First-principles data

Compound, Space group, Functional, Remark, Net moment [μB per atom]
orthorhombic Sc4Sb3S, #65, GGA-PBEsol, -, 0.0
orthorhombic HfY2O5, #63, HSE06+D3, -, 0.0
tetragonal Sn3Pt12Mn, #123, r2SCAN meta-GGA, the magnetic order is undecided, 0.3
alpha-Hf2O(PO4)2, C2/m, r²SCAN+rVV10, -, 0.0
CsBaBi2, P4/mmm, r2SCAN meta-GGA, -, 0.0
hexagonal GaCu3, #194, r2SCAN meta-GGA, -, 0.0
tetragonal Al7ZnSr2, #99, r2SCAN meta-GGA, -, 0.0
rhombohedral SrBaNBr, #160, HSE06 hybrid DFT, -, 0.0
monoclinic LaYO4, #8, r2SCAN meta-GGA, -, 0.0
tetragonal AlHf, #123, r2SCAN meta-GGA, -, 0.0
L12 InZr3, -, r²SCAN+rVV10, -, 0.0
NiAs-type titanium monosulfide, -, DFT-LDA, -, 0.0
tetragonal K2Cs2OI2, #139, r2SCAN meta-GGA, -, 0.0
1T'-tantalum ditelluride, #12, r²SCAN+rVV10, -, 0.0
orthorhombic ZnY2N, #63, r2SCAN meta-GGA, -, 0.0
monoclinic Zn2Rb2O3, #14, r2SCAN meta-GGA, -, 0.0
rhombohedral Zr2Mg, #166, optB86b-vdW, -, 0.0
cubic SnCuCa, #216, r2SCAN meta-GGA, -, 0.0
orthorhombic ZrY2O5, #63, r2SCAN meta-GGA, -, 0.0
trigonal Zr9C2N4, #165, r2SCAN meta-GGA, -, 0.0
triclinic V2Si2O7, #2, r²SCAN+U, -, 0.0
tetragonal Co2ScB2, #139, r2SCAN meta-GGA, -, 0.0
monoclinic V2AlO6, #4, r²SCAN+U, the magnetic order is undecided, 0.1
monoclinic Bi2BaO4, #12, HSE06+D3, -, 0.0